rhombohedral NbW$_{3}$ (R-3m, rhombohedral); r2SCAN meta-GGA; root-mean-square Fermi velocity 8.64 10⁵ m/s
tetragonal TaW$_{3}$Cu (P4/nmm, tetragonal); revTPSS; calculated band gap 0.00 eV
orthorhombic Cs$_{4}$GaAlBi$_{4}$ (Pnma, orthorhombic), (310) slab; r2SCAN meta-GGA; surface energy 0.19 J/m2
rhombohedral GaAlN$_{2}$ (R3m, rhombohedral), temperature: 300, grain: 20; Boltzmann equation in r2SCAN; mean lattice thermal conductivity at 300 K by the Boltzmann equation in r2SCAN 125.44 W/(m K); lattice thermal conductivity in its worst direction at 300 K by the Boltzmann equation in r2SCAN 77.14 W/(m K); ratio of the best direction's lattice thermal conductivity to the worst's at 300 K by the Boltzmann equation in r2SCAN 1.94; mean width of the phonons, as a share of their frequency, at 300 K by the Boltzmann equation in r2SCAN 0.22 %; share of the lattice thermal conductivity that is tunnelling between modes at 300 K by the Boltzmann equation in r2SCAN 1.11 %; mean lattice thermal conductivity in r2SCAN at 300 K in grains of 20 nm 18.0 W/(m K)
Ba2HfNbO6(210) slab (#225); DFT (PBEsol); surface energy 1.38 J/m2
NiGa2 (Cmcm); r2SCAN meta-GGA; net moment 0.00 μB/atom
cubic Sr$_{2}$TiWO$_{6}$ (Fm-3m, cubic); r2SCAN meta-GGA; density 6.79 g/cm³; energy above competing phases 53 meV/atom; cohesive energy 6.37 eV/atom; states at Fermi level 0.26 per eV per atom
trigonal Li$_{4}$Ag$_{2}$Te$_{3}$ (P-3m1, trigonal); Meep, on r2SCAN+D4 with the gap of HSE06; wire-grid extinction ratio at 193 nm 21.3 dB; wire-grid transmittance at 193 nm 33 %
monoclinic SmBiAl$_{2}$Mo$_{2}$O$_{12}$ (Pc, monoclinic); r2SCAN+U (remark: 4f levels left out); calculated band gap 2.40 eV
Sc6Au5 (Immm); r2SCAN meta-GGA; net moment 0.00 μB/atom
tetragonal lead molybdate (I4$_{1}$/amd, tetragonal), temperature: 900, bands: hse06, carriers: electrons, doping: 19; AMSET without the carriers' screening of phonons (r2SCAN's bands fitted to HSE06's, with spin-orbit coupling); mobility of electrons at 900 K by AMSET 1 cm²/(V s); mobility of electrons at 900 K by AMSET along the second-best axis 0.0 cm²/(V s); share of polar phonons in the pure crystal's scattering of electrons at 900 K 99 %; rate at which polar phonons scatter electrons in the pure crystal at 900 K 1382.3 per ps; mobility with 10¹⁹ electrons per cm³ at 900 K by AMSET 1 cm²/(V s); conductivity with 10¹⁹ electrons per cm³ at 900 K by AMSET 2 S/cm
orthorhombic MgCd$_{5}$As$_{4}$ (Pmmn, orthorhombic); Boltzmann equation in r2SCAN+rVV10 (remark: without scattering by electrons); ratio of the best direction's lattice thermal conductivity to the worst's at 300 K by the Boltzmann equation in r2SCAN 1.29; lattice thermal conductivity in its worst direction at 300 K by the Boltzmann equation in r2SCAN 0.46 W/(m K); mean lattice thermal conductivity at 300 K by the Boltzmann equation in r2SCAN 0.55 W/(m K)
K4HgNiO4 (I41/amd); HSE06 hybrid DFT; highest vibration at Γ, without the longitudinal shift, in HSE06 876 cm⁻¹
monoclinic K$_{3}$TlF$_{6}$ (P2$_{1}$/c, monoclinic); HSE06 hybrid DFT; calculated band gap 5.82 eV
Ag6Al7O12 (P-31m); r2SCAN meta-GGA; volume 10.9 Å³/atom
orthorhombic Hf$_{2}$ZrN$_{4}$ (Cmcm, orthorhombic); r2SCAN's bands fitted to HSE06's (with spin-orbit coupling); band gap of the bands used, in HSE06 with spin-orbit coupling 0.74 eV